Simulation summary

Sc₂InN₃ (Pmmm), neutral In vacancy defect, 24-atom cell; DFT (r2SCAN); mean outward shift of the defect site's first shell of neighbours: 0.105 Å; largest shift of a host atom: 0.125 Å
Sc₄Ag₂CuAl (R3̄m), neutral Cu on the Al site, 32-atom cell; DFT (r2SCAN); mean outward shift of the defect site's first shell of neighbours: -0.013 Å; largest shift of a host atom: 0.086 Å
Ag₄CuIn (Cm), neutral Cu on the Ag site (next to 8 Ag and 4 In), 36-atom cell; DFT (r2SCAN); mean outward shift of the defect site's first shell of neighbours: -0.040 Å; largest shift of a host atom: 0.129 Å
TiPdPb (F4̄3m), neutral Pb vacancy defect, 24-atom cell; DFT (r2SCAN); mean outward shift of the defect site's first shell of neighbours: -0.895 Å; largest shift of a host atom: 0.895 Å